Computed values

Crystal & Method & Remark & Formation energy [eV/atom] \\
\hline
amorphous Ge$_{18}$As$_{27}$Te$_{8.2}$Se$_{46.8}$ & r²SCAN+D3 & a learned potential made the glass & -0.0643 \\